The reaction AsH3(g) → AsH2* + H* (dissociative adsorption; AsH2 goes to the Ge atom and H to the Si atom) at the two atoms of one dimer (bare Si and bare Ge) on clean 2×1 surface of pseudomorphic Si0.5Ge0.5(001) with the Si in-plane lattice parameter (in-plane strain −2.0%) (2.36 nm² cell) was studied in r2SCAN+rVV10 (remark: one random arrangement of the alloy), where its d(As–Ge) at the TS (bond formed) equals 2.65 Å, its d(H–Si) at the TS (bond formed) equals 2.11 Å, its TS bond length of the As–H bond that is cleaved equals 1.87 Å and its lower-bound estimate of the transition structure's imaginary frequency equals 728 1/cm.